Computed values

scandium-doped wurtzite AlN (33.3% of cation sites), (0001) thin film, in-plane biaxial strain +1%, one Al32Sc16N48 quasirandom supercell, homogeneous ferroelectric switching along the path through the planar h-BN-like configuration by r2SCAN meta-GGA => half of the polarisation reversal 2P_s along the c-axis 104.4 μC cm⁻²
boron-doped wurtzite Ga0.75Sc0.25N (16.7% of cation sites), stress-free, single Ga28Sc12B8N48 special quasirandom structure, collective polarization reversal through the hexagonal-BN-like intermediate by r2SCAN+rVV10 => half of the polarisation reversal 2P_s along the c-axis 123.3 μC cm⁻², mean anion displacement relative to the cations 1.126 Å, path-averaged effective charge of an anion -3.01 e
Pca2₁ Hf0.5Zr0.5O2, film orientation (001), biaxial strain +3%, one Hf16Zr16O64 SQS, switching path: uniform, via tetragonal by r2SCAN meta-GGA (remark: not checked against measurements; the tetragonal structure is no minimum here, so the path may pass by others) => half of the polarisation reversal 2P_s along the c-axis 37.4 μC cm⁻²
scandium-doped wurtzite GaN (33.3% of cation sites), (0001) thin film, in-plane biaxial strain -1%, one Ga32Sc16N48 quasirandom supercell, homogeneous ferroelectric switching along the path through the planar h-BN-like configuration by DFT-LDA => half of the polarisation reversal 2P_s along the c-axis 124.0 μC cm⁻²
wurtzite Al0.67Sc0.33N with Y on 8.33% of the cation sites, (0001) film at +2% biaxial strain, one quasi-random Al28Sc16Y4N48 cell, uniform polarization reversal through the layered hexagonal structure by DFT (PBEsol) => half of the polarisation reversal 2P_s along the c-axis 81.3 μC cm⁻²
ZrO2 in the polar orthorhombic Pca2₁ phase with Y on 6.25% of the cation sublattice, layered by filling adjacent cation planes ⊥ b in turn, and charge-compensating vacancies on 1.56% of O sites, unstressed, Zr30Y2O63 simulation cell, uniform polarization switching through a tetragonal intermediate structure by r2SCAN meta-GGA => half of the polarisation reversal 2P_s along the c-axis 46.1 μC cm⁻²
gadolinium-doped wurtzite GaN (16.7% of cation sites), (0001) thin film, in-plane biaxial strain 0%, one Ga40Gd8N48 quasirandom supercell, homogeneous ferroelectric switching along the path through the planar h-BN-like configuration by DFT-LDA => half of the polarisation reversal 2P_s along the c-axis 123.0 μC cm⁻²
boron-doped wurtzite GaN (16.7% of cation sites), (0001) thin film, in-plane biaxial strain -3%, one Ga40B8N48 quasirandom supercell, homogeneous ferroelectric switching along the path through the planar h-BN-like configuration by r2SCAN+rVV10 => half of the polarisation reversal 2P_s along the c-axis 153.7 μC cm⁻², mean anion displacement relative to the cations 1.314 Å, path-averaged effective charge of an anion -2.87 e
scandium-doped wurtzite GaN (8.33% of cation sites), (0001) thin film, in-plane biaxial strain +2%, one Ga44Sc4N48 quasirandom supercell, homogeneous ferroelectric switching along the path through the planar h-BN-like configuration by r2SCAN meta-GGA => half of the polarisation reversal 2P_s along the c-axis 122.1 μC cm⁻²
magnesium-doped wurtzite ZnO (33.3% of cation sites), (0001) thin film, in-plane biaxial strain -2%, one Zn32Mg16O48 quasirandom supercell, homogeneous ferroelectric switching along the path through the planar h-BN-like configuration by DFT (PBEsol) => half of the polarisation reversal 2P_s along the c-axis 91.3 μC cm⁻²
wurtzite-type ZnO containing Sc at 4.17% of cation sites and charge-balancing cation vacancies at 2.08% of cation sites, stress-free, single Zn45Sc2O48 special quasirandom structure, collective polarization reversal through the hexagonal-BN-like intermediate by r2SCAN+rVV10 => half of the polarisation reversal 2P_s along the c-axis 81.6 μC cm⁻², mean anion displacement relative to the cations 1.196 Å, path-averaged effective charge of an anion -2.00 e
wurtzite AlN with Sc on 37.5% of the cation sites, stress-free, one quasi-random Al30Sc18N48 cell, uniform polarization reversal through the layered hexagonal structure by r2SCAN meta-GGA => half of the polarisation reversal 2P_s along the c-axis 109.1 μC cm⁻²
gallium-doped wurtzite Al0.67Sc0.33N (25% of cation sites), stress-free, single Al20Sc16Ga12N48 special quasirandom structure, collective polarization reversal through the hexagonal-BN-like intermediate by DFT (PBEsol) => half of the polarisation reversal 2P_s along the c-axis 113.3 μC cm⁻²
gallium-doped wurtzite AlN (83.3% of cation sites), stress-free, single Ga40Al8N48 special quasirandom structure, collective polarization reversal through the hexagonal-BN-like intermediate by DFT (PBEsol) => half of the polarisation reversal 2P_s along the c-axis 134.3 μC cm⁻²
wurtzite AlN with Gd on 8.33% of the cation sites, stress-free, one quasi-random Al44Gd4N48 cell, uniform polarization reversal through the layered hexagonal structure by DFT-LDA => half of the polarisation reversal 2P_s along the c-axis 128.2 μC cm⁻²
wurtzite Al0.67Sc0.33N with Ga on 16.7% of the cation sites, (0001) film at 0% biaxial strain, one quasi-random Al24Sc16Ga8N48 cell, uniform polarization reversal through the layered hexagonal structure by r2SCAN+rVV10 => half of the polarisation reversal 2P_s along the c-axis 112.7 μC cm⁻², mean anion displacement relative to the cations 1.089 Å, path-averaged effective charge of an anion -3.02 e
Pca2₁ ZrO2, stress-free, uniform polarization reversal through the tetragonal structure by r2SCAN+rVV10 => half of the polarisation reversal 2P_s along the c-axis 53.7 μC cm⁻², mean anion displacement relative to the cations 0.576 Å, path-averaged effective charge of an anion -1.97 e
scandium-doped wurtzite GaN (41.7% of cation sites), (0001) thin film, in-plane biaxial strain +1%, one Ga28Sc20N48 quasirandom supercell, homogeneous ferroelectric switching along the path through the planar h-BN-like configuration by DFT-LDA => half of the polarisation reversal 2P_s along the c-axis 106.1 μC cm⁻²
gadolinium-doped wurtzite AlN (33.3% of cation sites), (0001) thin film, in-plane biaxial strain -2%, one Al32Gd16N48 quasirandom supercell, homogeneous ferroelectric switching along the path through the planar h-BN-like configuration by r2SCAN meta-GGA => half of the polarisation reversal 2P_s along the c-axis 118.6 μC cm⁻²
wurtzite GaN with Gd on 8.33% of the cation sites, (0001) film at 0% biaxial strain, one quasi-random Ga44Gd4N48 cell, uniform polarization reversal through the layered hexagonal structure by r2SCAN meta-GGA => half of the polarisation reversal 2P_s along the c-axis 126.6 μC cm⁻²
boron-doped wurtzite Al0.67Sc0.33N (4.17% of cation sites), stress-free, single Al30Sc16B2N48 special quasirandom structure, collective polarization reversal through the hexagonal-BN-like intermediate by DFT (PBEsol) => half of the polarisation reversal 2P_s along the c-axis 106.0 μC cm⁻²
magnesium-doped wurtzite ZnO (50% of cation sites), (0001) thin film, in-plane biaxial strain -3%, one Zn24Mg24O48 quasirandom supercell, homogeneous ferroelectric switching along the path through the planar h-BN-like configuration by r2SCAN+rVV10 => half of the polarisation reversal 2P_s along the c-axis 94.3 μC cm⁻², mean anion displacement relative to the cations 1.376 Å, path-averaged effective charge of an anion -1.95 e
scandium-doped wurtzite AlN (16.7% of cation sites), (0001) thin film, in-plane biaxial strain +1%, one Al40Sc8N48 quasirandom supercell, homogeneous ferroelectric switching along the path through the planar h-BN-like configuration by r2SCAN+rVV10 => half of the polarisation reversal 2P_s along the c-axis 117.8 μC cm⁻², mean anion displacement relative to the cations 1.076 Å, path-averaged effective charge of an anion -3.02 e
magnesium-doped wurtzite ZnO (75% of cation sites), stress-free, single Mg36Zn12O48 special quasirandom structure, collective polarization reversal through the hexagonal-BN-like intermediate by DFT-LDA => half of the polarisation reversal 2P_s along the c-axis 78.3 μC cm⁻²